First-principles data

HBr-modified monoclinic HfO2(-111) (0.8 HBr/nm², starting from the bare surface), recoil ejection of HfBr from the surface, kick along the outward normal to the entire HfBr group with the ligands it shares with neighbours, 6 Hf–O and 2 Br–Hf surface bonds, Hf 2.03 Å beneath the top atom, cell area 1.31 nm², 0 K
functional: RPBE on r²SCAN geometries
remark: not checked against measurements
frozen-atom removal energy (to take neutral HfBr far away with every atom frozen): 20.99 eV

amorphous oxide of Ga and Zn in the atomic ratio 2:1, O atom (bonded to 3 Ga; 2.84 Å from the defect) at an O vacancy holding one H (charge -1; as H on metal; the missing O was bonded to 2 Ga and 1 Zn; nearest metals Zn at 1.8 Å, Ga at 1.8 Å, Ga at 2.4 Å, Ga at 3.0 Å and Ga at 3.2 Å)
functional: LAK on r²SCAN geometries
remark: such values missed their lab check; a learned potential made the glass; it may ionize in a larger cell; metals trap two of the electrons
quadrupole coupling C_Q of ¹⁷O: 5.36 MHz

N at the Σ5 (001) twist grain boundary in fcc Ir, 1.35 solute atoms per nm²
functional: PBEsol
remark: the same calculation in r2SCAN missed its lab check
segregation energy from its most stable site in bulk Ir (negative if bound) (most stable site): -1.70 eV

amorphous oxide of In and Ga in the atomic ratio 1:2, O atom (bonded to 2 In and 1 Ga; 3.46 Å from the defect) at an O vacancy with one H 2.7 Å away (charge -1; as H on metal; the missing O was bonded to 1 In and 2 Ga; the metals nearest to the vacant site are Ga at 0.8 Å, In at 2.3 Å, Ga at 2.8 Å, Ga at 3.2 Å and Ga at 3.5 Å)
functional: HSE06 on r²SCAN geometries
remark: such values missed their lab check; a learned potential made the glass; metals trap two of the electrons, and in HSE06 such forms are almost never as stable as charge +1
quadrupole coupling C_Q of ¹⁷O: 4.36 MHz

SnS-structured monolayer PbSe, polar input structure, geometry optimized
functional: HSE06 on r²SCAN+rVV10 geometries
remark: not checked against measurements; it has no polar well
valence band maximum relative to the vacuum above (at 0.83 of the way from Γ to X): -4.735 eV
conduction band minimum relative to the vacuum above (at 0.89 of the way from Γ to Y): -2.876 eV

single Fe adatom on bare W-terminated WC(0001)
functional: RPBE
remark: the same calculation in r2SCAN+rVV10 missed its lab check on metal adatoms
adsorption energy from the free atom (negative if bound): -3.710 eV

IrAl3 [#194], (10-10) cleavage, Na3As structure type, cut within an atomic plane whose atoms are divided between the two surfaces, both surfaces Al-terminated
functional: PBEsol on rescaled r²SCAN geometries
remark: not checked against measurements; this cut was chosen for its relaxed work, and a flat one may break fewer bonds
rigid work of separation (both faces together, unrelaxed): 2.76 J/m²
peak traction (in rigid separation, estimated at r2SCAN's peak opening): 19.7 GPa

bare bixbyite In2O3(111), Cl atom (in Cl3Ti; bonded to Ti, and to In of the surface) of reacted TiCl4 (split into Cl3Ti (on In and O) and Cl (on In)), coverage 0.56 per nm²
functional: PBEsol ΔSCF on r²SCAN+rVV10 geometries
remark: not checked against measurements; other products may be lower
core-level Cl 2p3/2 binding-energy shift (relative to Cl bonded to Ti in gaseous TiCl4): -2.20 eV

gaseous Ti(OMe)4(SMe2), name: (dimethyl sulfide)tetramethoxotitanium
functional: G0W0@ωB97X-D3(BJ)//ωB97X-D3(BJ)
remark: not checked against measurements
binding energy of occupied level 13 (counted from the highest, with levels of like energy grouped): 14.9 eV
binding energy of occupied level 14 (counted from the highest, with levels of like energy grouped): 15.2 eV
binding energy of occupied level 15 (counted from the highest, with levels of like energy grouped): 15.3 eV
binding energy of occupied level 16 (counted from the highest, with levels of like energy grouped): 15.5 eV
binding energy of occupied level 17 (counted from the highest, with levels of like energy grouped): 19.6 eV
binding energy of occupied level 18 (counted from the highest, with levels of like energy grouped): 21.4 eV

monoclinic zirconium oxide, Y_Zr-Y_Zr associate, charge -1, spin 1/2, about C1 symmetry, nucleus: Y with 7 O at 2.18 to 2.32 Å, part of the defect, 2.27 Å from the atom with the most spin
functional: DD-PBE0 on HSE06 geometries
remark: this charge is never the stable one
net spin on the atom (in its Voronoi cell): -0.005 electrons

SiH4(ads) → SiH3(ads) + H(ads) on Mo3Si(110) (Si termination, Cl precoverage 8.9 nm⁻²), in-plane cell area 1.35 nm²
functional: harmonic transition-state theory on RPBE//rev-vdW-DF2
remark: the layer rearranges into a higher form than its reference, and a lower one may exist
log10 of the forward rate constant in s⁻¹ (200 °C): -11.6
log10 of the forward rate constant in s⁻¹ (300 °C): -7.9
log10 of the forward rate constant in s⁻¹ (400 °C): -5.3
log10 of the backward rate constant in s⁻¹ (300 °C, per site at unit coverages): 7.3
log10 of the reaction probability per collision from the gas (300 °C, if the layer doesn't block it): -21.8

H-covered AlN(000-1), neutral Sc atom on Al's site, H on three top atoms in four, 1.00 nm² cell
functional: r²SCAN+rVV10
remark: its k-points omit Γ, so the gap may be too wide
highest occupied level of the slab (with Sc in the second atomic layer, relative to vacuum): -4.04 eV
lowest unoccupied level of the slab (with Sc in the second atomic layer, relative to vacuum): -0.68 eV
highest occupied level of the slab (with Sc in the fourth atomic layer, relative to vacuum): -3.88 eV
lowest unoccupied level of the slab (with Sc in the fourth atomic layer, relative to vacuum): -0.67 eV